Computed values

## NbGaSi in Fdd2
r2SCAN+D4 results
bulk modulus: 163 GPa

## SrSnSe2 in R-3m
r2SCAN results
bulk modulus: 48 GPa

## YZn2Ga in Cmcm
r2SCAN results
bulk modulus: 84 GPa

## Sr2V3O9 in Cc
r2SCAN+U results
bulk modulus: 90 GPa

## CaF2-type CoSi2
r2SCAN results
bulk modulus: 198 GPa
experiment: CoSi2 (Fm-3m): bulk modulus = 158 GPa (298 K, 660 Å film on Si(100), from fitted C11 and C12, Brillouin scattering)

## BaBe2S3 in Cmcm
r2SCAN results
bulk modulus: 45 GPa

## Zr2Mo2C3 in C2/m
r2SCAN results
bulk modulus: 217 GPa

## Cu3Mg2TaO6 in P6_3/mcm
r2SCAN+U results
bulk modulus: 131 GPa

## PtBeSi in Pnma
r2SCAN results
bulk modulus: 166 GPa

## CsTaF6 in R-3
r2SCAN+rVV10 results
bulk modulus: 20 GPa

## GaAlO3 in R-3
r2SCAN results
bulk modulus: 245 GPa

## Ti7MnFe16Si8 in Fm-3m
r2SCAN results
bulk modulus: 251 GPa

## Pa3Rh3Sb4 in I-43d
r2SCAN results
bulk modulus: 138 GPa

## Pd4CuH2 in Immm
r2SCAN results
bulk modulus: 163 GPa

## Mg3InO4 in Pm-3m
r2SCAN results
bulk modulus: 150 GPa

## AgVTeO6 in Cc
r2SCAN+U results
bulk modulus: 115 GPa

## CaPtHf2O6 in Cmmm
r2SCAN results
bulk modulus: 185 GPa

## Fe2Pt2O7 in P-1
r2SCAN+U results
bulk modulus: 213 GPa

## Zn3SeS2 in Cc
r2SCAN results
bulk modulus: 74 GPa

## Cu4Si2SeS5 in P1
r2SCAN results
bulk modulus: 85 GPa

## ordered Cs2Te1.5S1.5 in P2_1/m
r2SCAN+rVV10 results
bulk modulus: 15 GPa

## Ba3P in C2/m
LDA results
bulk modulus: 12 GPa

## LiHfPdIn in F-43m
r2SCAN results
bulk modulus: 119 GPa

## Rh8ZnGeSi2 in Pm
r2SCAN results
bulk modulus: 231 GPa

## Sr8Ti8N15 in P-4m2
r2SCAN results
bulk modulus: 121 GPa

## Sr2ThNb2WO12 in C2/c
r2SCAN results
bulk modulus: 83 GPa

## Ra3Pd2S in Cmmm
r2SCAN results
bulk modulus: 31 GPa

## YIrH6 in R-3m
r2SCAN results
bulk modulus: 83 GPa

## CdZn2Sb3 in P2_1/c
r2SCAN results
bulk modulus: 49 GPa

## GaAl3As4 in P63mc
r2SCAN results
bulk modulus: 75 GPa

## KNaGa2Bi2Sb6 in Pmn2_1
r2SCAN+rVV10 results
bulk modulus: 26 GPa

## Ba4Al6O13 in I-43m
r2SCAN results
bulk modulus: 87 GPa